Simulation summary

Calculations on a neutral Nb vacancy in NbMoN2 (P-6m2) (36-atom cell) with WC yield a DOS near E_F (about ±0.4 eV) of 0.365 states/eV per atom.
Calculations on Sn substituting for Ge (4-fold site) in Ca2PtGe2 (C2/m) (1 in 12) with DFT-PBEsol yield a DOS near E_F (about ±0.4 eV) of 0.429 states/eV per atom.